First-principles data

According to r2SCAN+rVV10, bis(cyclopentadienyl)dihydridomolybdenum adsorbed on a full inhibitor layer of aniline (bound by aniline → C6H6N* + ½ H2; 2.0 per nm²), less one molecule per cell, on pristine W(110) (1.48 nm² of surface per supercell) has a shortest carbon–tungsten distance, from the molecule to the surface of 2.12 Å, a shortest molybdenum–tungsten distance, from the molecule to the surface of 2.66 Å, a vertical position of the precursor's Mo atom relative to the topmost non-hydrogen atom of the unperturbed layer, positive above of -0.1 Å and an adsorbate net charge from Bader analysis of -1.94 e.